Simulation summary

- InGaZnO$_{4}$ in a low-density amorphous state at 5.24 g/cm³, hydroxyl's O at interstitial H (charge +1): r2SCAN with half a core hole (remark: such values missed their lab check; a learned potential made the glass; some sites aren't minima in HSE06; some sites include a lasting rearrangement of the glass) average O K-edge XAS onset for the 6 atoms with 2 In and 1 Zn nearest neighbors (σ$_{abs}$ = 0.25 Mb, 1 eV broadening, calibrated against the measured peak of ZnO) 533.28 eV, average O K-edge XAS onset for the 5 atoms with 1 In and 1 Ga nearest neighbors (σ$_{abs}$ = 0.25 Mb, 1 eV broadening, calibrated against the measured peak of ZnO) 533.80 eV, arithmetic mean of the oxygen K-edge onsets of the 3 sites with bonds to 1 indium, 1 gallium and 1 zinc atoms (defined at 0.25 Mb, 1 eV spectral broadening, energy axis calibrated with the measured ZnO peak) 534.13 eV, ⟨E$_{onset}$⟩ of the O K edge (mean of 3 sites coordinated to 3 Zn, σ$_{abs}$ = 0.25 Mb, broadening 1 eV, aligned to exp. ZnO peak) 533.95 eV, O K-edge XAS centroid (528–548 eV, 1 eV broadening, calibrated to the measured ZnO peak, averaged over 36 sites) 540.06 eV